Calculated properties

With MS-B86bl, we obtain for rhombohedral MoTe2F in R-3m, no. 166 (remark: doubtful: it includes the strain energy of another functional's geometry) a ΔH_f of -0.4 eV/atom.
With PET-MAD-S 1.6 (machine-learned potential), we obtain for Au8Ge in I4/mmm a ΔH_f of 0.1 eV/atom.
With vdW-DF2, we obtain for Co13Fe3 in Amm2 (remark: doubtful: it includes the strain energy of another functional's geometry) a ΔH_f of 0.1 eV/atom.
With r²SCAN, we obtain for monoclinic ZrGeO4 in C2/m, no. 12 a ΔH_f of -2.7 eV/atom.
Calculations on CsCl-type VRu with r²SCAN yield a ΔH_f of -0.3 eV/atom.
With MACE-MPA-0+D3(BJ) (machine-learned potential), we obtain for Hf3SnS7Se in P3m1 a ΔH_f of -1.4 eV/atom.
With PBEsol, we obtain for Zn4S2SeTe in Ama2 (remark: doubtful: it relaxed to a cell whose proportions differ from the given one's by over 8%) a ΔH_f of -0.6 eV/atom.
Calculations on monoclinic BaSrLaBiO6 in Cm, no. 8 with HSE06 yield a ΔH_f of -2.4 eV/atom.